First-principles data

## Nb3CN2 [C2/m], biaxial ε∥ = -0.75%, (001) plane
GGA-PBEsol results
d_max from C to its first coordination shell: 2.192 angstrom
strain along the (001) plane normal: 0.573 %

## MoTaZr2C4 [C2/m], biaxial ε∥ = -1.5%, (100) plane
r²SCAN results
d_max from C to its first coordination shell: 2.307 angstrom
strain along the (100) plane normal: 0.941 %

## GeSiCSn [Pmm2], at a pressure of 4 GPa
r²SCAN results
d_max from C to its first coordination shell: 1.889 angstrom
(V − V0)/V0: -3.680 %

## BiK2CPO7 [P2_1/m], [100] axis strained uniaxially by +1.5%
GGA-PBEsol results
d_max from C to its first coordination shell: 1.325 angstrom
average transverse strain: -0.444 %

## Ti8CN3 [C222]
GGA-PBEsol results
d_max from C to its first coordination shell: 2.078 angstrom

## WC [Cmcm], -1.2% uniaxial strain along [100]
GGA-PBEsol results
d_max from C to its first coordination shell: 2.180 angstrom
average transverse strain: 0.436 %

## CsB2C6 [Amm2], [010] axis strained uniaxially by -1.6%
GGA-PBE results
d_max from C to its first coordination shell: 1.535 angstrom
average transverse strain: 0.295 %

## VTiTa2C4 [Pmmm], biaxial ε∥ = -0.8%, (010) plane
GGA-PBEsol results
d_max from C to its first coordination shell: 2.178 angstrom
strain along the (010) plane normal: 0.265 %

## Hf4CN2 [Cmme]
GGA-PBEsol results
d_max from C to its first coordination shell: 2.273 angstrom

## Ti2NbTa3C6 [C2], at a pressure of 5 GPa
GGA-PBE results
d_max from C to its first coordination shell: 2.241 angstrom
(V − V0)/V0: -1.621 %

## Si6C5Ge [Cm], [001] axis strained uniaxially by -0.8%
GGA-PBEsol results
d_max from C to its first coordination shell: 1.990 angstrom
average transverse strain: 0.192 %

## Nb4CN3 [Imm2]
GGA-PBEsol results
d_max from C to its first coordination shell: 2.220 angstrom

## Nb2HfCN2 [Imm2], [010] axis strained uniaxially by +1.2%
GGA-PBEsol results
d_max from C to its first coordination shell: 2.229 angstrom
average transverse strain: -0.251 %

## Ge2CO6 [C222]
GGA-PBE results
d_max from C to its first coordination shell: 1.392 angstrom

## Sb2CO5 [Imm2]
PBE+D3(BJ) results
d_max from C to its first coordination shell: 1.290 angstrom

## MoNbC2 [Pmm2]
r²SCAN results
d_max from C to its first coordination shell: 2.272 angstrom

## Ti4CN3 [Pmmm], biaxial ε∥ = -3%, (010) plane
LDA results
d_max from C to its first coordination shell: 2.125 angstrom
strain along the (010) plane normal: 1.495 %

## Hf2CN [C2], biaxial ε∥ = +0.75%, (001) plane
GGA-PBE results
d_max from C to its first coordination shell: 2.313 angstrom
strain along the (001) plane normal: -0.423 %

## Sn2CGe [Pmm2]
GGA-PBEsol results
d_max from C to its first coordination shell: 1.978 angstrom

## WMoTi2CN [Imm2], biaxial ε∥ = +0.5%, (001) plane
GGA-PBE results
d_max from C to its first coordination shell: 2.150 angstrom
strain along the (001) plane normal: -0.481 %

## BC2N [P222_1], at a pressure of 2 GPa
GGA-PBE results
d_max from C to its first coordination shell: 1.575 angstrom
(V − V0)/V0: -0.527 %

## Ta2NbHf2C5 [Imm2]
GGA-PBE results
d_max from C to its first coordination shell: 2.326 angstrom

## PbSi3C [C2/m], at a pressure of 8 GPa
rev-vdW-DF2 results
d_max from C to its first coordination shell: 1.542 angstrom
(V − V0)/V0: -10.23 %

## Si2CO6 [C2], at 4 GPa
LDA results
d_max from C to its first coordination shell: 1.379 angstrom
(V − V0)/V0: -4.300 %